{"compound": "tetragonal AlGaAs₂(100) [zincblende (110)]/monoclinic Cu₂SnS₃(010) junction", "method": "r²SCAN+rVV10 with HSE06 band edges", "E_v(AlGaAs₂) - E_v(Cu₂SnS₃) [eV]": -0.07, "E_c(AlGaAs₂) - E_c(Cu₂SnS₃) [eV]": 1.08}
{"compound": "a-Be₀.₉Ti₀.₁O₀.₉₄N₀.₁ on GaN", "method": "r²SCAN with hybrid band edges", "remark": "a learned potential made the glass", "hole injection barrier [eV]": 1.164}
{"compound": "Fd-3m La2Hf2O7(110) on Fd-3m Si(110)", "measured": "the interface of Si with La2Hf2O7: valence band offset = 2.4 eV (in size, film, internal photoemission), conduction band offset = 2.1 eV (in size, film, internal photoemission)", "method": "r²SCAN+rVV10 with HSE06 band edges", "E_v(La₂Hf₂O₇) - E_v(Si) [eV]": -3.13, "E_c(La₂Hf₂O₇) - E_c(Si) [eV]": 1.65}
{"compound": "amorphous Ge0.7Si0.3O2 on monolayer WS2", "method": "r²SCAN with hybrid band edges", "remark": "a learned potential made the glass; this method failed its lab check", "electron injection barrier [eV]": 1.052, "hole injection barrier [eV]": 4.305}
{"compound": "orthorhombic GeS(100) grown on chalcopyrite CuBS₂(110)", "method": "r²SCAN+rVV10", "interface separation energy [J/m²]": 0.34, "minimum distance across the interface d_min [angstrom]": 3.29, "potential step due to the interface dipole [eV]": 0.12}
{"compound": "TaAl3 on Ge(110)", "method": "r²SCAN with HSE06 band edges", "remark": "this method failed its lab check", "n-SBH [eV]": 0.47, "p-SBH [eV]": 0.18}
{"compound": "largely disordered Sr₃Nb on top of a-HfSiO₄, with 7 O/nm² at the interface", "method": "r²SCAN", "remark": "a learned potential made the glass; this method failed its lab check", "metal gate effective work function [eV]": 3.657}
{"compound": "InₓGa₁₋ₓAs (x = 0.8125)/InAs₁₋ₓSbₓ (x = 0.5625) heterojunction on GaSb(001)", "method": "HSE06+SOC", "remark": "a layer has next to no gap", "E_c(InAs₀.₄₃₇₅Sb₀.₅₆₂₅) - E_c(In₀.₈₁₂₅Ga₀.₁₈₇₅As) [eV]": 0.271, "E_v(In₀.₈₁₂₅Ga₀.₁₈₇₅As) - E_v(InAs₀.₄₃₇₅Sb₀.₅₆₂₅) [eV]": -0.476, "calculated energy gap of In₀.₈₁₂₅Ga₀.₁₈₇₅As [eV]": 0.221, "calculated energy gap of InAs₀.₄₃₇₅Sb₀.₅₆₂₅ [eV]": 0.017}
{"compound": "LaGa2 on diamond(111)", "method": "r²SCAN", "interfacial energy [J/m²]": 3.18}
{"compound": "amorphous Mg0.9La0.1O1.05 on Ge", "method": "r²SCAN with hybrid band edges", "remark": "a learned potential made the glass; this method failed its lab check", "electron injection barrier [eV]": 2.518, "hole injection barrier [eV]": 2.481}
{"compound": "epitaxial BaₓSr₁₋ₓO (x = 0.75) grown on Si(001), with 6 added O atoms", "method": "r²SCAN+rVV10", "remark": "not checked against measurements", "film electronic permittivity (out-of-plane)": 3.87}
{"compound": "β-(AlₓGa₁₋ₓ)₂O₃ (x = 0.25)/β-AlInₓGa₁₋ₓO₃ (x = 0.25) heterojunction on β-Al₀.₅Ga₁.₅O₃(2̄01)", "method": "a dielectric-dependent hybrid+SOC", "E_c(β-AlIn₀.₂₅Ga₀.₇₅O₃) - E_c(β-Al₀.₅Ga₁.₅O₃) [eV]": 0.277, "calculated energy gap of β-Al₀.₅Ga₁.₅O₃ [eV]": 5.554, "calculated energy gap of β-AlIn₀.₂₅Ga₀.₇₅O₃ [eV]": 5.802}
{"compound": "tetragonal Fe₂B(101) grown on rhombohedral As(0001)", "method": "r²SCAN+rVV10", "interface separation energy [J/m²]": 1.57, "minimum distance across the interface d_min [angstrom]": 2.11, "work function of Fe₂B minus that of As [eV]": -0.19}
{"compound": "Pt₅Ga₃/CdSe(0001) interface", "method": "r²SCAN with HSE06 band edges", "remark": "this method failed its lab check", "n-SBH [eV]": 0.14, "p-SBH [eV]": 1.27}
{"compound": "P-6m2 MoP(10-10) on P42/nmc ZrO2(001)", "method": "r²SCAN+rVV10", "remark": "this method failed a lab check: work of separation", "interface separation energy [J/m²]": 0.78}
{"compound": "Co₂Si/GaN(0001) interface", "method": "r²SCAN with HSE06 band edges", "remark": "this method failed its lab check", "n-SBH [eV]": 0.55, "p-SBH [eV]": 2.60}
{"compound": "AlₓGa₁₋ₓAs (x = 0.125)/In₀.₂₅Al₀.₇₅As₀.₇₅P₀.₂₅ heterojunction on GaAs(001)", "method": "HSE06+SOC", "E_c(In₀.₂₅Al₀.₇₅As₀.₇₅P₀.₂₅) - E_c(Al₀.₁₂₅Ga₀.₈₇₅As) [eV]": 0.074, "E_v(Al₀.₁₂₅Ga₀.₈₇₅As) - E_v(In₀.₂₅Al₀.₇₅As₀.₇₅P₀.₂₅) [eV]": 0.395, "calculated energy gap of Al₀.₁₂₅Ga₀.₈₇₅As [eV]": 1.439, "calculated energy gap of In₀.₂₅Al₀.₇₅As₀.₇₅P₀.₂₅ [eV]": 1.907}
{"compound": "largely disordered MoTl on top of a-ZrO₂, with 7 O/nm² at the interface", "method": "r²SCAN", "remark": "a learned potential made the glass; this method failed its lab check", "metal gate effective work function [eV]": 4.654}
{"compound": "RhSn₂/ZnSe(001) interface", "method": "r²SCAN", "interfacial energy [J/m²]": 0.90}
{"compound": "InₓGa₁₋ₓSb (x = 0.875)/InₓAl₁₋ₓSb (x = 0.875) heterojunction on InSb(001)", "method": "HSE06+SOC", "remark": "a layer has next to no gap", "E_c(In₀.₈₇₅Al₀.₁₂₅Sb) - E_c(In₀.₈₇₅Ga₀.₁₂₅Sb) [eV]": 0.197, "E_v(In₀.₈₇₅Ga₀.₁₂₅Sb) - E_v(In₀.₈₇₅Al₀.₁₂₅Sb) [eV]": 0.061, "calculated energy gap of In₀.₈₇₅Ga₀.₁₂₅Sb [eV]": -0.024, "calculated energy gap of In₀.₈₇₅Al₀.₁₂₅Sb [eV]": 0.234}
{"compound": "AlₓGa₁₋ₓAs (x = 0.875)/GaAs heterojunction on AlAs(110)", "method": "HSE06+SOC", "E_c(GaAs) - E_c(Al₀.₈₇₅Ga₀.₁₂₅As) [eV]": -0.196, "E_v(Al₀.₈₇₅Ga₀.₁₂₅As) - E_v(GaAs) [eV]": -0.522, "calculated energy gap of Al₀.₈₇₅Ga₀.₁₂₅As [eV]": 1.984, "calculated energy gap of GaAs [eV]": 1.266}
{"compound": "Fm-3m InTe(111) on I41/amd BaCu2O2(100)", "method": "r²SCAN+rVV10 with HSE06 band edges", "remark": "this method failed a lab check: a barrier's change between two metals on one substrate", "n-SBH [eV]": 1.49, "p-SBH [eV]": 1.10}
{"compound": "Cmcm ZrSi2(001) on P-3m1 BaMg2As2(10-11)", "method": "r²SCAN+rVV10", "remark": "this method failed a lab check: work of separation", "interface separation energy [J/m²]": 0.98}
{"compound": "fcc Pt(111) grown on orthorhombic Si₂CN₄(100)", "method": "r²SCAN+rVV10", "minimum distance across the interface d_min [angstrom]": 2.03, "potential step due to the interface dipole [eV]": 0.23}